| Formula | System | Theory | Remark | Result |
|---|---|---|---|---|
| clean amorphous InGaZnO4 after addition of HBr at 1.7 nm⁻² | recoil ejection of Br from the surface, 1.16 nm² slab at 0 K, Br launched at 4.917 eV along the outward normal from 0.52 Å below the top atom, 1 bond to substrate Ga, single run | r2SCAN molecular dynamics | a learned potential made the glass | kinetic energy of the Br along the normal (at 176.8 fs) 0.64 eV |
| pristine Mo(110) after an uptake of 7.2 Br atoms nm⁻² | recoil ejection of Br from the surface, 3.983 eV Br recoil perpendicular to and away from the surface, outermost site, 3 Br–Mo surface bonds, cell area 0.84 nm², 0 K, one run | r2SCAN molecular dynamics | the fragment may still share charge with the slab where its flight was stopped | kinetic energy of the Br along the normal (at 17.1 fs) 3.40 eV; kinetic energy of the Br along the normal (at 37.1 fs) 2.54 eV; kinetic energy of the Br along the normal (at 60.4 fs) 1.83 eV; kinetic energy of the Br along the normal (at 82.91 fs) 1.39 eV; kinetic energy of the Br along the normal (at 114.22 fs) 1.01 eV; kinetic energy of the Br along the normal (at 149.69 fs) 0.79 eV |